- Hf<sub>2</sub>ZrSb (Cmcm, No. 63): r2SCAN meta-GGA N(E<sub>F</sub>) with SOC 0.52 per eV per atom
- bcc Cr: r2SCAN meta-GGA Im ε<sub>inter</sub> at ħω = 3 eV 23, Im ε<sub>inter</sub> at ħω = 5 eV 13
- Er<sub>2</sub>Ni<sub>21</sub>B<sub>6</sub> (Fm-3m, No. 225): r2SCAN meta-GGA E<sub>form</sub> -0.34 eV per atom
- DyRu4B4 (I41/acd, No. 142): r2SCAN meta-GGA lightness (L*) 80, color coordinate a* -1, CIE b* 3, CIELAB chroma C* 3
- Sr2Cu2US5 (C2/m, No. 12): HSE06 hybrid DFT calculated min. direct gap 1.78 eV
- SrSnO3 (P4/mbm): r2SCAN meta-GGA E(VB) − E(VB−1) 0.00 eV
- La<sub>4</sub>Zn<sub>3</sub> (R-3m, No. 166): r2SCAN meta-GGA reflectance at 450 nm 63 %, reflectance at 550 nm 58 %, reflectance at 633 nm 58 %, reflectance at 650 nm 58 %
- ScO (Fm-3m, No. 225): r2SCAN meta-GGA σ<sub>abs</sub>/V for a small spherical nanoparticle in water at λ = 400–700 nm 92 μm²/μm³, σ<sub>abs</sub>/V for a small spherical nanoparticle in water at λ = 700–1350 nm 1.1 μm²/μm³
- SrY<sub>4</sub>Rh<sub>5</sub> (P4/mmm, No. 123): r2SCAN meta-GGA EFG tensor eigenvalue V<sub>zz</sub> for Sr -3.98 ×10²¹ V/m², Sr quadrupolar asymmetry parameter η<sub>Q</sub> 0.00, unsigned quadrupole coupling constant (QCC) of Sr 29.3 MHz, frequency of the uppermost Sr NQR line 4.89 MHz
- Mg<sub>2</sub>Pd<sub>3</sub>Si (R-3m, No. 166): r2SCAN meta-GGA ρλ along the worst axis 43.7 ×10⁻¹⁶ Ω m²
- Eu<sub>3</sub>Ag<sub>2</sub> (P4/mbm, No. 127): r2SCAN meta-GGA net spin moment 4.49 Bohr magnetons per atom
- Tl<sub>2</sub>HfBr<sub>2</sub>Cl<sub>4</sub> (C2/m, No. 12): r2SCAN+rVV10 m<sub>e</sub>* (⊥ bc) 1.2 m_e, m<sub>e</sub>* along b 2.8 m_e, electron effective mass m<sub>e</sub>* along the c direction 3.0 m_e
- SrMgGe (P-62m): r2SCAN meta-GGA unsigned quadrupole coupling constant (QCC) of Mg 3.77 MHz, frequency of the uppermost Mg NQR line 1.01 MHz
- Cu<sub>3</sub>Au<sub>12</sub>Al (P4/mmm, No. 123): r2SCAN meta-GGA real part of the dielectric constant at a wavelength of 633 nm -11, imaginary permittivity ε″ at 633 nm 4.8
- C<sub>9</sub>H<sub>6</sub>FNO<sub>2</sub> (P2<sub>1</sub>/c, No. 14): r2SCAN+rVV10 nitrogen 2p occupation number per atom 3.5, occupied N 2p band centre relative to the VBM -6.34 eV, fluorine 2p occupation number per atom 5.3, occupied F 2p band centre relative to the VBM -5.94 eV
- TiNbCu<sub>4</sub> (Immm, No. 71): r2SCAN meta-GGA (remark: metallic, and in good metals electrons carry most of the heat) Wiedemann–Franz electronic thermal conductivity at 300 K 35 W m⁻¹ K⁻¹, bulk modulus divided by modulus of rigidity 2.19, longitudinal wave velocity 5.68 km s⁻¹, sound velocity v<sub>T</sub> (shear mode) 3.02 km s⁻¹, mean sound velocity v<sub>m</sub> 3.38 km s⁻¹, Θ<sub>D</sub> 425 K, minimum lattice thermal conductivity 1.2 W m⁻¹ K⁻¹